Simulation summary

Calculations on MgSb2O6 (C2/m) with r²SCAN yield a G-modulus of 53 GPa and an E-modulus of 138 GPa.
Calculations on K2NiF4-type Ba2O4Ru with PBEsol+DMFT at 600 K, paramagnetic yield a DFT+DMFT mass enhancement factor of 2.60, a γ per formula unit (DMFT) of 25.2 mJ/(mol K²), a largest DMFT instantaneous on-site magnetic moment (z component) of 1.86 μB, a largest long-lived local moment along one axis in paramagnetic DMFT of 1.22 μB and a gap in the paramagnetic DMFT spectral function of 0.0 eV.
Calculations on K2CN2 (C2/m) with the RPA on formation and cohesion (on r2SCAN's orbitals) yield a formation energy E_f at the RPA level of -0.53 eV/atom.
Calculations on BiSbTe4Tl2(0 0 1) surface (No. 10) with r2SCAN+rVV10 yield a γ_surf of 0.32 J m-2.
Calculations on the (1 0 -2) facet of C6O2F4 (fluoranil) (No. 14) with r2SCAN+rVV10 yield a γ_surf of 0.14 J m-2.
With r2SCAN+rVV10, we obtain for P3Sr (No. 12) a mass density of 3.40 g/cm3, a formation energy with respect to competing phases of -43 meV atom⁻¹ and a cohesive energy (E_coh) of 3.95 eV/atom.
With r²SCAN, we obtain for BiNi2Sc5 (No. 140) a G-modulus of 16 GPa and an E-modulus of 44 GPa.
Calculations on Ba2MnO4 (No. 139) with PBEsol+DMFT at 600 K, paramagnetic yield a largest DMFT instantaneous on-site magnetic moment (z component) of 3.18 μB, a largest long-lived local moment along one axis in paramagnetic DMFT of 2.97 μB and a gap in the paramagnetic DMFT spectral function of 1.1 eV.
With r2SCAN+rVV10, we obtain for chalcopyrite silver gallium selenide a G-modulus of 15 GPa and an E-modulus of 41 GPa.
Calculations on orthorhombic Sr2Si (Pnma) with HSE yield a theoretical smallest valence-to-conduction band separation at the same k-point of 0.82 eV and a theoretical E_g^SOC of 0.82 eV.
With r²SCAN, we obtain for N6Pr3Ta2 (No. 139) a mass density of 8.79 g/cm3, a formation energy with respect to competing phases of -94 meV atom⁻¹ and a DOS at E_F of 0.14 per eV per atom.
With r²SCAN, we obtain for O8W3 (No. 65) a bulk modulus K of 293 GPa.
With r2SCAN+rVV10, we obtain for AlF6LiMn (No. 163) a cell volume per atom of 10.4 Å³ per atom.
With r2SCAN+rVV10, we obtain for RbSbS3 (P21) a mass density of 3.44 g/cm3, a formation energy with respect to competing phases of 40 meV atom⁻¹ and a cohesive energy (E_coh) of 3.23 eV/atom.
Calculations on CsCl-type AlY(3 1 0) surface with r²SCAN yield a workfunction of 3.40 eV.
Calculations on Cd2WMoO8 (I-4) with r²SCAN yield a cell volume per atom of 12.4 Å³ per atom.
With r²SCAN, we obtain for Co3Ga8Y3 (No. 71) a bulk modulus K of 98 GPa.
With PBEsol+DMFT at 600 K with a fixed double counting, paramagnetic, we obtain for As4Ti3Zr (No. 156) a gap in the paramagnetic DMFT spectral function of 0.0 eV, a DFT+DMFT mass enhancement factor of 1.20, a γ per formula unit (DMFT) of 9.6 mJ/(mol K²), an equal-time local moment from DMFT of 1.627 μB and a long-time local moment from DMFT of 0.13 μB.
Calculations on ScGeSe3 (R-3) (light: lamp, lifetime: 1, gap: G0W0, bands: semilocal) with G0W0@r2SCAN, with r2SCAN's spin-orbit correction yield a theoretical absorber band gap in the cell of 2.24 eV.
With r²SCAN, we obtain for Li8Sb2Te (Immm) a formation energy from the elements of -0.84 eV/atom.
With r²SCAN, we obtain for GeSb2Ti4 (No. 140) a cell volume per atom of 19.0 Å³ per atom.
With r²SCAN, we obtain for CsDyO2 (No. 194) a r2SCAN electronic dielectric constant of 3.87.
Calculations on Cs3PSe4 (Pnma) with r²SCAN yield a net magnetization of 0.00 μB/atom.
With revTPSS, we obtain for TiAsTe (Immm) a mass density of 7.02 g/cm3 and a DOS at E_F of 0.12 per eV per atom.